Simulation summary

Within HSE06, C on N's site next to Sc on Al's site in wurtzite AlN (P63mc) (remark: C_N–Sc_Al(+4) may not be converged; C_N(+5) may not be converged) is found to have a binding energy of the complex (positive = bound) for Fermi level at the valence band maximum of 0.57 eV. C on N's site next to a vacancy of B in BN (F-43m) was studied in HSE06 (remark: C_N–v_B(+1) can rearrange into a lower defect; C_N–v_B can rearrange into a lower defect), where its binding energy of the complex (positive = bound) for C_{N}^• + V_{B}^× → (C_{N}-V_{B})^• equals 1.97 eV. The Sr_{Hf}-In_{Hf} associate in monoclinic HfO2 was studied in r²SCAN (remark: the host may rearrange around In_Hf–Sr_Hf(0); the host may rearrange around Sr_Hf(+1)), where its binding energy of the complex (positive = bound) for In_{Hf}′ + Sr_{Hf}^• → (In_{Hf}-Sr_{Hf})^× equals 0.79 eV. The H_{i}-V_{Hf} associate in ordered Hf0.5Zr0.5O2 (Pc) (an ordered alloy) was studied in r²SCAN (remark: the host may rearrange around v_Hf–H_i(+1); v_Hf(0) can rearrange into a lower defect; the host may rearrange around v_Hf(0); v_Hf can rearrange into a lower defect), where its binding energy of the complex (positive = bound) for V_{Hf}^× + H_{i}^• → (V_{Hf}-H_{i})^• equals 1.26 eV. A vacancy of Ca next to interstitial H in CaF2 (Fm-3m) was studied in HSE06 (remark: the host may rearrange around v_Ca(0)), where its binding energy of the complex (positive = bound) for neutral pair from neutral constituents equals 6.58 eV. Within HSE06, the H_{i}-Hf_{Y} associate in cubic Y2O3 (Ia-3) is found to have a binding energy of the complex (positive = bound) for Fermi level at the host's own trapped hole's level of -0.31 eV, a binding energy of the complex (positive = bound) for Fermi level in the middle of the gap of -0.31 eV, a binding energy of the complex (positive = bound) for Fermi level at the conduction band minimum of -0.02 eV and a binding energy of the complex (positive = bound) for neutral pair from neutral constituents of 3.71 eV. Within HSE06, interstitial N next to interstitial N in wurtzite GaN (P63mc) is found to have a binding energy of the complex (positive = bound) for Fermi level at the valence band maximum of 1.06 eV, a binding energy of the complex (positive = bound) for Fermi level in the middle of the gap of 1.76 eV, a binding energy of the complex (positive = bound) for Fermi level at the conduction band minimum of 0.46 eV and a binding energy of the complex (positive = bound) for neutral pair from neutral constituents of 1.65 eV. W on In's site next to a vacancy of Ga in InGaZnO4 (P2/m) (an ordered alloy) was studied in PBE0 (remark: W_In–v_Ga(0) can rearrange into a lower defect; W_In–v_Ga can rearrange into a lower defect; W_In(+3) may not be converged; v_Ga can rearrange into a lower defect), where its binding energy of the complex (positive = bound) for W_{In}^••• + V_{Ga}′′′ → (W_{In}-V_{Ga})^× equals 3.11 eV.